DFT results

formula & system & functional & transition level above valence band (0/-1) [eV] & transition level below conduction band (0/-1) [eV] & experimental value \\
\hline
GaN (gallium nitride) & Hg-for-Ga substitution (HgGa), total magnetic moment 1 μB for q = 0 and 0 μB for q = -1 & HSE06 & 0.70 & 2.51 & GaN (P63mc): defect level above the valence band 0.4 eV (for Hg, acceptor, approximate, from broad PL band assuming conduction band to acceptor recombination, photoluminescence); GaN (wurtzite, P63mc): defect level above the valence band 0.8 eV (for Hg, acceptor, Ga site) \\